Calculated properties

With r²SCAN on HSE06 geometries, we obtain for Al on Zr's site next to Ta on Zr's site in monoclinic ZrO2 (space group P21/c) (charge +1, spin 1/2, about C1 symmetry, nucleus: O with 1 Al at 1.85 Å and 2 Zr at 2.05 to 2.17 Å, 2.67 Å from the atom with the most spin) (remark: a lower, rearranged state exists) a quadrupole coupling eQVzz/h of ¹⁷O of -0.89 MHz and a net spin on the atom (in its Voronoi cell) of 0.058 electrons. Calculations on the niobium–magnesium complex (Nb_Hf–Mg_Hf) in monoclinic HfO2 (charge 0, spin 1/2, about C1 symmetry, nucleus: O with 3 Hf at 2.05 to 2.19 Å, 2.63 Å from the atom with the most spin) with r²SCAN on HSE06 geometries (remark: this charge is never the stable one; the sign means little, as η is near 1) yield a quadrupole coupling eQVzz/h of ¹⁷O of -1.67 MHz. Calculations on the zirconium–hafnium complex (Zr_Si–Hf_Si) in quartz (SiO2) (space group P3221) (charge +1, spin 1/2, about C1 symmetry, nucleus: O with 1 Hf at 2.08 Å and 1 Zr at 2.19 Å, with the most spin) with r²SCAN on HSE06 geometries yield a quadrupole coupling eQVzz/h of ¹⁷O of -14.3 MHz and a net spin on the atom (in its Voronoi cell) of 0.839 electrons. With r²SCAN on HSE06 geometries, we obtain for C on Al's site next to La on Al's site in alpha-Al2O3 (space group R-3c) (charge -2, spin 1/2, about C1 symmetry, nucleus: O with 4 Al at 1.84 to 1.99 Å, 2.37 Å from the atom with the most spin) a quadrupole coupling eQVzz/h of ¹⁷O of 2.53 MHz and a net spin on the atom (in its Voronoi cell) of 0.037 electrons. Calculations on the magnesium–magnesium complex (Mg_Ti–Mg_Ti) in rutile (TiO2) (charge -1, spin 1/2, about C1 symmetry, nucleus: O with 1 O at 1.32 Å, 1 Mg at 2.07 Å and 1 Ti at 2.16 Å, with the most spin) with hybrid DFT (HSE06) (remark: this charge is never the stable one; the sign means little, as η is near 1) yield a quadrupole coupling eQVzz/h of ¹⁷O of -14.0 MHz and a field-gradient asymmetry η of 0.93. Calculations on the oxygen–tungsten complex (O_i–W_Hf) in ordered Hf0.5Zr0.5O2 (space group Pc) (polar orthorhombic phase, Hf and Zr in alternate (001) planes, charge -1, spin 1/2, about C1 symmetry, nucleus: O with 1 W at 1.85 Å and 2 Zr at 2.30 to 2.38 Å, part of the defect, 1.85 Å from the atom with the most spin) with r²SCAN on HSE06 geometries yield a quadrupole coupling eQVzz/h of ¹⁷O of 3.41 MHz and a net spin on the atom (in its Voronoi cell) of -0.003 electrons. Calculations on Al on Y's site next to Ge on Y's site in cubic Y2O3 (space group Ia-3) (charge 0, spin 1/2, on the Y site with 6 O at a mean 2.28 Å and the Y site with 6 O at a mean 2.28 Å, about C1 symmetry, nucleus: O with 3 Y at 2.16 to 2.23 Å, 2.63 Å from the atom with the most spin) with r²SCAN on HSE06 geometries (remark: this charge is never the stable one) yield a quadrupole coupling eQVzz/h of ¹⁷O of -2.06 MHz and a net spin on the atom (in its Voronoi cell) of 0.076 electrons. With r²SCAN on HSE06 geometries, we obtain for the lithium–aluminum complex (Li_Ga–Al_Ga) in monoclinic Ga2O3 (charge -1, spin 1/2, on the Ga site with 4 O at a mean 1.84 Å and the Ga site with 6 O at a mean 2.00 Å, about C1 symmetry, nucleus: O with 2 Ga at 2.01 Å and 1 Li at 2.05 Å, with the most spin) a quadrupole coupling eQVzz/h of ¹⁷O of -12.7 MHz and a net spin on the atom (in its Voronoi cell) of 0.825 electrons. With r²SCAN on HSE06 geometries, we obtain for the vacancy–silicon complex (V_La–Si_La) in hexagonal La2O3 (space group P-3m1) (charge -1, spin 1/2, about C1 symmetry, nucleus: O with 1 O at 2.40 Å and 4 La at 2.40 to 2.51 Å, 2.4 Å from the atom with the most spin) (remark: this charge is never the stable one) a quadrupole coupling eQVzz/h of ¹⁷O of -4.43 MHz and a net spin on the atom (in its Voronoi cell) of 0.270 electrons.